Mg2BeCd3Te6 (P3m1)
functional: DFT (PBEsol)
volume: 32 Å³/atom